amorphous 65.1ZnO-14.3Ga<sub>2</sub>O<sub>3</sub>-20.6SnO<sub>2</sub> (mol%)
functional: r²SCAN with HSE06's shift
remark: a learned potential made the glass
n at 633 nm: 2.009

amorphous Zn58Si29Al13 oxide
functional: r²SCAN with HSE06's shift
remark: a learned potential made the glass
n at 633 nm: 1.754

amorphous 32.8Ga<sub>2</sub>O<sub>3</sub>-19.8In<sub>2</sub>O<sub>3</sub>-27.5ZnO-19.8SnO<sub>2</sub> (mol%)
functional: r²SCAN with HSE06's shift
remark: a learned potential made the glass
n at 633 nm: 1.997

amorphous 56.2In<sub>2</sub>O<sub>3</sub>-43.8SnO<sub>2</sub> (mol%)
functional: r²SCAN with HSE06's shift
remark: a learned potential made the glass
n at 633 nm: 2.134